First-principles data

Formula  Symmetry  Case  Theory  Remark  Result
triclinic CaGe2O5  -  biaxially strained by +1% in the (100) plane  PET-OMat-S (machine-learned potential)  -  lowest ω_opt(Γ) (< 0 if imaginary) 87.32 cm⁻¹
Pd4Rh2La  No. 139  -  HSE06  -  calculated energy gap 0.00 eV
BeCdGe2Bi4  No. 82  -  r2SCAN  without LO-TO splitting  highest Γ-point phonon frequency 400 cm⁻¹
AlGa2N2Sb  No. 8  -  HSE06  -  average volume per atom 15.2 Å³ per atom